Calculated properties

Task: estimate the r2SCAN meta-GGA result for solute Sn atoms in cobalt disilicide (CoSi₂) (Fm-3m, #225) (rich limits from the elemental reference phases or the onset of spontaneous vacancy formation, neglecting secondary compound phases) (remark: this method missed its lab check; this route is in doubt).
Answer: Co-rich equilibrium activation enthalpy of diffusion via V_Si, with its most stable site as the zero of energy 2.99 eV and equilibrium activation energy for diffusion by the Si vacancy mechanism, relative to its most stable site (Si-rich limit) 3.60 eV

Task: estimate the optB86b-vdW on r²SCAN geometries result for solute Ge atoms in titanium disilicide (TiSi₂) (Fddd, #70) (rich limits from the elemental reference phases or the onset of spontaneous vacancy formation, neglecting secondary compound phases) (remark: the same calculation in r2SCAN missed its lab check).
Answer: Ti-rich equilibrium activation enthalpy of diffusion via V_Si, with its most stable site as the zero of energy 2.10 eV and equilibrium activation energy for diffusion by the Si vacancy mechanism, relative to its most stable site (Si-rich limit) 2.93 eV

Q: What does PBEsol on r²SCAN geometries give for solute Pd atoms in nickel monosilicide (NiSi) (Pnma, #62) (rich limits from the elemental reference phases or the onset of spontaneous vacancy formation, neglecting secondary compound phases) (remark: the same calculation in r2SCAN missed its lab check; may not be converged with the cell's size; this route is in doubt)?
A: The Ni-rich equilibrium activation enthalpy of diffusion via V_Si, with its most stable site as the zero of energy is 2.17 eV and the equilibrium activation energy for diffusion by the Si vacancy mechanism, relative to its most stable site (Si-rich limit) is 5.71 eV.

Q: What does r2SCAN meta-GGA give for solute Mg atoms in tungsten disilicide (WSi₂) (I4/mmm, #139) (rich limits from the elemental reference phases or the onset of spontaneous vacancy formation, neglecting secondary compound phases) (remark: this method missed its lab check; may not be converged with the cell's size; this route is in doubt)?
A: The W-rich equilibrium activation enthalpy of diffusion via V_Si, with its most stable site as the zero of energy is 2.56 eV and the equilibrium activation energy for diffusion by the Si vacancy mechanism, relative to its most stable site (Si-rich limit) is 3.03 eV.

Task: estimate the PBEsol on r²SCAN geometries result for dissolved Pt in TaSi2 (P6222) (rich limits set by the pure elements or spontaneous vacancies, ignoring other compounds) (remark: the same calculation in r2SCAN missed its lab check).
Answer: Ta-rich equilibrium activation enthalpy of diffusion via V_Si, with its most stable site as the zero of energy 2.37 eV and equilibrium activation energy for diffusion by the Si vacancy mechanism, relative to its most stable site (Si-rich limit) 3.76 eV